Calculated properties

Formula; Case; Theory; Remark; Transition-state energy relative to the gas-phase reactant [eV]
(CH3)2NNH2* dissociation to CH3N(CH2)NH2* + H* on Cl/Rh(111) with 6.0 Cl atoms/nm²; cell cross-section 1.01 nm^2; rev-vdW-DF2; "this method missed its lab check on clean surfaces' barriers; any barrier to entering the layer is left out"; -0.86
reaction Ru(dmpd)2* → Ru(CH3C(CH2)CHC(CH2)CH2)(dmpd)* + H* on Ru(10-15) precovered with 11.8 H per nm²; 1.69 nm² cell, dmpd: 2,4-dimethylpentadienyl; RPBE//rev-vdW-DF2; -; 2.18